First-principles data

At the DFT-r2SCAN level, an In atom (bonded to 5 O; 3.93 Å from the defect) at interstitial H (charge -1; as H on metal; nearest metals In at 1.9 Å, In at 1.9 Å, In at 2.4 Å, In at 3.1 Å and In at 3.2 Å) in a-InGaO (In:Ga = 3:1) (remark: not checked against measurements; a learned potential made the glass; usually not the lowest form at this charge; without the cell's charged background, about 0.2 eV higher per unit of positive charge; with the core hole its sign may differ) shows an initial-state In 1s binding-energy shift (relative to its element's mean in the defect-free film) of 0.14 eV and an initial-state In 1s binding-energy shift (relative to the same atom without the defect) of -0.14 eV.